| Crystal | Space group | Case | Functional | Result |
|---|---|---|---|---|
| Zr₆CO | R32, rhombohedral | - | optB88-vdW | density of states within about 0.4 eV of the Fermi energy 0.816 states/eV per atom |
| YSc₂RhAl₃Si₂ | Amm2, orthorhombic | neutral Y-on-Al antisite (site 2 of 2), 36-atom cell | PBEsol | density of states within about 0.4 eV of the Fermi energy 0.421 states/eV per atom |
| NbSe2 | P63/mmc | V substituting for Nb (site 1 of 2), 1 in 12 | rVV10 | density of states within about 0.4 eV of the Fermi energy 0.660 states/eV per atom; spin polarisation near the Fermi level 3.25 %; total magnetization of the cell 1.33 Bohr magnetons; maximum local spin moment 1.201 Bohr magnetons |
| Cu11Sb3 | Pm | neutral Sb vacancy (site 2 of 3), 28-atom cell | r²SCAN+SOC | density of states within about 0.4 eV of the Fermi energy 0.296 states/eV per atom |
| intermetallic La₃Ir₈In | Cm, monoclinic | Ru-on-Ir substitution (site 2 of 4), 1 in 24 | BEEF-vdW | density of states within about 0.4 eV of the Fermi energy 0.917 states/eV per atom |
| molybdenum nickel silicide Mo₉NiSi₆ | C2, monoclinic | neutral Mo monovacancy (6-fold site), 32-atom cell | LDA | density of states within about 0.4 eV of the Fermi energy 0.552 states/eV per atom |
| intermetallic SrMg₁₁Ni | P1̄, triclinic | - | r²SCAN | density of states within about 0.4 eV of the Fermi energy 0.483 states/eV per atom |
| La2Rh3ZnGe4 | P-4m2 | - | PBEsol | density of states within about 0.4 eV of the Fermi energy 0.619 states/eV per atom |
| CrHfCN | P4/mmm, tetragonal | Pb-on-Hf substitution, 1 in 8 | HSE06 | density of states within about 0.4 eV of the Fermi energy 0.067 states/eV per atom; total magnetization of the cell 0.000 Bohr magnetons; maximum local spin moment 2.646 Bohr magnetons |
| intermetallic CoPtNi₆ | P6̄m2, hexagonal | - | rev-vdW-DF2 | density of states within about 0.4 eV of the Fermi energy 1.540 states/eV per atom; spin polarisation near the Fermi level -64.51 %; maximum local spin moment 1.840 Bohr magnetons |
| hafnium cobalt germanide Hf₄Co₇Ge₆ | Im3̄m, cubic | Pt-on-Ge substitution, 1 in 12 | LDA | density of states within about 0.4 eV of the Fermi energy 0.525 states/eV per atom |
| iron cobalt nickel boride Fe₄CoNi₃B₄ | Amm2, orthorhombic | - | HSE06 | density of states within about 0.4 eV of the Fermi energy 0.278 states/eV per atom; spin polarisation near the Fermi level -30.99 %; maximum local spin moment 2.800 Bohr magnetons |
| indium selenide In₃Se₄ | R3̄m, rhombohedral | Ta-on-In substitution (6-fold site), 8.33% Ta | r²SCAN+D3(BJ) | density of states within about 0.4 eV of the Fermi energy 0.335 states/eV per atom |
| magnesium platinum phosphide MgPtP | Pmc2₁, orthorhombic | - | r²SCAN+SOC | density of states within about 0.4 eV of the Fermi energy 0.207 states/eV per atom |
| strontium copper oxide SrCu₃O₄ | Pm3̄n, cubic | - | TM | density of states within about 0.4 eV of the Fermi energy 0.414 states/eV per atom |
| intermetallic SrMg₃Ag₂ | P6/mmm, hexagonal | neutral Ag interstitial, 36-atom cell | r²SCAN+rVV10 | density of states within about 0.4 eV of the Fermi energy 0.475 states/eV per atom |
| Y₄C₂Te | P2₁/m, monoclinic | neutral Y monovacancy (14-fold site), 28-atom cell | LDA | density of states within about 0.4 eV of the Fermi energy 0.465 states/eV per atom |
| C15 YbIr₂ | - | - | HSE06 | density of states within about 0.4 eV of the Fermi energy 0.530 states/eV per atom |
| intermetallic Mg₈Pd₂Sn₃ | Cmmm, orthorhombic | neutral Mg monovacancy (7-fold site), 26-atom cell | HSE12 | density of states within about 0.4 eV of the Fermi energy 0.264 states/eV per atom |
| intermetallic Hf₃Zr₃MnSn₂ | P31m, trigonal | neutral Mn-on-Zr antisite, 27-atom cell | HISS | density of states within about 0.4 eV of the Fermi energy 0.533 states/eV per atom; spin polarisation near the Fermi level 8.64 %; total magnetization of the cell 10.28 Bohr magnetons; maximum local spin moment 4.397 Bohr magnetons |
| intermetallic Sc₄IrCo₂ | R3̄m, rhombohedral | Al-on-Co substitution, 1 in 8 | r²SCAN+rVV10 | density of states within about 0.4 eV of the Fermi energy 0.565 states/eV per atom |
| intermetallic YPd₈Ga₄ | C2/m, monoclinic | Sn-on-Ga substitution, 1 in 8 | HSE06 | density of states within about 0.4 eV of the Fermi energy 0.333 states/eV per atom |
| NiAs-type AuSn | - | - | optB88-vdW | density of states within about 0.4 eV of the Fermi energy 0.323 states/eV per atom |
| Mo₃ReS₆Te₂ | Pmm2, orthorhombic | Cl-on-S substitution (site 2 of 3), 16.7% Cl | LDA | density of states within about 0.4 eV of the Fermi energy 0.269 states/eV per atom |